Simulation summary

When a surface Zn atom (bonded to 3 O, and to O of the adsorbate; 1.3 Å below the adsorbate-free surface's top heavy atom) beside intact adsorbed CO on hydroxylated wurtzite ZnO(0001) (5.6 bridging OH/nm²) (surface coverage 0.92 nm⁻²) is calculated with r²SCAN ΔSCF on r²SCAN+rVV10 geometries (remark: the slab has an unscreened polarization field; the slab's own field lowers the top's lines by roughly 0.2 eV against the substrate's; a bond of the surface opens), the Zn 2p3/2 chemical shift referenced to the substrate's own Zn 2p3/2 line is 0.40 eV and the initial-state part of BE(Zn 2p3/2) − BE(substrate Zn 2p3/2) is 0.21 eV.